Simulation summary

Task: estimate the RPBE result for a (010) slab of ordered Nb0.5Ta0.5Si (Amm2, No. 38) (8.2 Å slab).
Answer: work function Φ 3.98 eV

Q: What does GGA-PBE give for a (11-20) slab of ordered Cd0.5Zn0.5O (R3m, No. 160) (5.1 Å slab)?
A: The CBM depth below vacuum is 4.58 eV.

Q: What does revPBE+D3(BJ) give for nitrogen replacing tellurium (N_Te) (next to 3 Mg and 1 Zn) in ordered Mg0.5Zn0.5Te (P3m1, No. 156) (1-in-18 replacement)?
A: The calculated widest band gap in the vicinity of the Fermi level is 1.571 eV and the calculated E_LUMO − E_HOMO is 0.000 eV.

Task: estimate the PET-OMAD-S (machine-learned potential) result for a (11-20) slab of ordered In0.5Al0.5Sb (R3m, No. 160) (4.5 Å slab).
Answer: surface formation energy 0.45 J/m²

Task: estimate the HSE result for the (11-20) surface of ZnHgSSe (P3m1) (4.1 Å film).
Answer: VBM depth below vacuum 6.62 eV

Q: What does GGA-PBE give for Li3SbSe3 (R-3, No. 148)?
A: The hole conductivity effective mass (directional harmonic mean) is 1.095 m0.

Q: What does GFN1-xTB (tight binding) give for tin at a substitutional site (Sn_Ge) (site 1 of 2) in R8 Ge (doped with 12.5% tin) (remark: doubtful: the cells may differ in a second way, such as a distortion that only some of them made, so their differences needn't come from the stated change)?
A: The DOS near EF (about ±0.4 eV) is 0.312 states/eV per atom.

Task: estimate the r²SCAN result for a neutral copper interstitial (Cu_i) in TaSi3C2Ge2 (Pm, No. 6) (32-site supercell, all Δμ = 0 relative to the elemental phases) (remark: doubtful: it includes the strain energy of another functional's geometry).
Answer: formation energy -0.11 eV

Q: What does r²SCAN give for a (010) slab of Hf2WTiC4 (hafnium tungsten titanium carbide) (C2/m, No. 12) (7.9 Å slab)?
A: The DOS near EF (about ±0.2 eV) is 0.282 states/eV per atom.

Q: What does GGA-PBE give for a (110) slab of V-Ru-Fe compound V2RuFe (P4/mmm, No. 123) (8.3 Å slab) (remark: doubtful: it includes the strain energy of another functional's geometry)?
A: The surface formation energy is 2.57 J/m².

Q: What does LAK give for Zr2NbN3 (zirconium niobium nitride) (P-3m1, No. 164)?
A: The DOS near EF (about ±0.4 eV) is 0.368 states/eV per atom.

Task: estimate the HSE03 result for ScPb2TaO6 (scandium lead tantalum oxide) (Pmm2, No. 25).
Answer: calculated widest band gap in the vicinity of the Fermi level 3.333 eV and calculated E_LUMO − E_HOMO 3.333 eV